Simulation summary

PET-OMat-S (machine-learned potential) run on TiAlN2 [P4/mmm] finished: heat of formation = -1.4 eV/atom
r²SCAN run on ordered Zr0.5Ti0.5S2 [No. 115], at 16 gigapascals finished: V/N = 17 Å^3/atom
GGA-PBEsol run on ordered Sn0.25Si0.75O2 [No. 12], -2% axial strain in the [010] direction finished: unit-cell edge length a = 8.629 angstrom, b = 5.568 angstrom, lattice parameter c = 4.389 angstrom, density ρ = 5.215 g/cm3, avg. NN distance rNN = 1.791 angstrom, shortest Si–X distance (X in the first shell) = 1.752 angstrom
DFT-LDA run on Pt2Y2SiTe [No. 160] (remark: doubtful: it includes the strain energy of another functional's geometry) finished: heat of formation = -1.1 eV/atom